DD-PBE0 on HSE06 geometries predicts that the complex formed by an oxygen-site vacancy and a zirconium-site vacancy in monoclinic zirconium dioxide (charge -1, spin 1/2, on the O site with 3 Zr at a mean 2.09 Å, about C1 symmetry, nucleus: Zr with 7 O at 2.05 to 2.27 Å, 4.63 Å from the atom with the most spin) (remark: this charge is never the stable one; the isotropic part is numerically unsure by about 3 MHz; the isotropic part lacks core polarization) has an isotropic ⁹¹Zr hyperfine coupling a of -2.25 MHz.